| formula | space group | theory | result |
|---|---|---|---|
| BiCmTe3 | R3m | hybrid DFT (HSE06) | calculated electronic band gap 1.3 eV |
| Y3Fe7Ga2 | R-3m | DFT (r2SCAN) | main component Vzz of the EFG tensor at Ga -8.03 ×10²¹ V/m²; EFG asymmetry parameter η at the Ga site 0.00; abs(CQ) for Ga 33.2 MHz; maximum gallium nuclear quadrupole resonance (NQR) frequency 16.6 MHz |
| Hf2Zn2Ga | Cmmm | DFT (r2SCAN) | bulk elastic modulus 124 GPa |
| Hf2Mn3Ge | R-3m | DFT (r2SCAN) | worst-axis ρ0λ 16.2 ×10⁻¹⁶ Ω m²; transport spin polarization Pt 24 % |
| NH4LiBeF4 | Pna21 | DFT (r2SCAN) | formation energy relative to the convex hull 0.0 meV per atom; cohesive energy 4.16 eV/atom; density ρ 1.84 g/cm^3 |
| La3Ag5Al6 | Pmmn | DFT (r2SCAN) | occupation n_5d per La atom 2.4; normalized first moment of the occupied La 5d projected density of states about EF -2.20 eV; occupation n_4f per La atom 0.1; normalized first moment of the occupied La 4f projected density of states about EF -1.74 eV; occupation n_4d per Ag atom 9.7; normalized first moment of the occupied Ag 4d projected density of states about EF -5.41 eV |
| NiAuZn | P21/m | DFT (r2SCAN) | 46 component of the elastic stiffness tensor in Voigt notation 0.2 GPa |
| K3LaTh2Te6 | C2/m | r²SCAN+rVV10 | main component Vzz of the EFG tensor at La 0.68 ×10²¹ V/m²; EFG asymmetry parameter η at the La site 0.04; abs(CQ) for La 3.37 MHz; maximum lanthanum nuclear quadrupole resonance (NQR) frequency 0.721 MHz; main component Vzz of the EFG tensor at Th -2.33 ×10²¹ V/m²; EFG asymmetry parameter η at the Th site 0.01 |
| Cs2KNbPo4 | I-42m | r²SCAN+rVV10 shifted to the HSE06 gap | refractive index in the long-wavelength limit 2.52; high-frequency dielectric constant ε∞ 6.37; refractive index at 589 nm 3.08; long-wavelength birefringence 0.032; birefringence value (Δn) at λ = 589 nm 0.046; photon energy at which the direct absorption coefficient reaches 1 μm⁻¹ 1.54 eV |
| GaNbS2 | P-6m2 | DFT (r2SCAN) | modulus of rigidity (G) 35.7 GPa; Young's modulus 87.2 GPa; Poisson's ratio σ 0.22; density ρ 4.79 g/cm^3; bulk modulus (K) 51.8 GPa; elastic anisotropy index Aᵁ 1.5 |
| Pd3InSn2 | P21/m | DFT (r2SCAN) | wavelength of the dip in R(λ) 520 nm; reflectivity at the dip wavelength 54 % |
| ordered V3W0.75Mo0.25 | P4/mmm | DFT (r2SCAN) | μ0M 0.22 T; spin polarisation at the Fermi level -27 % |